PW91 gives Na3SI in R3m a total energy with respect to the Pm3̄m structure of 0.00 meV/atom.